{"formula": "adsorbate-free α-quartz SiO2(0001) slab capped by siloxane linkages", "case": "reaction WF6 → WF5* + F* (dissociative adsorption), simulation cell of area 1.44 nm²", "xc": "r²SCAN+rVV10", "remark": "one edge is a state of the slab's back", "calculated gap of the thin slab with its surface states (before the step) [eV]": 6.52, "calculated gap of the thin slab with its surface states (at the transition state) [eV]": 3.24}
{"formula": "H-Si(100) surface (2×1, 1 H on each dimer atom)", "case": "etch step (*Si)2(*SiH)CH + H2O2(g) → (*Si)(*SiH)CH(OH) + *Si(OH) (H2O2 breaking the C-Si back bond; C in place of the reacting Si atom), in-plane cell area of 1.18 nm²", "xc": "HSE06-D3(BJ)//r²SCAN+rVV10", "remark": "its k-points omit Γ, so the gap may be too wide", "calculated gap of the thin slab with its surface states (before the step) [eV]": 2.08, "highest occupied level of the slab (before the step, relative to vacuum) [eV]": -5.43, "lowest unoccupied level of the slab (before the step, relative to vacuum) [eV]": -3.35, "calculated gap of the thin slab with its surface states (after the step, with any gaseous product gone) [eV]": 2.28, "highest occupied level of the slab (after the step, with any gaseous product gone, relative to vacuum) [eV]": -5.26, "lowest unoccupied level of the slab (after the step, with any gaseous product gone, relative to vacuum) [eV]": -2.98}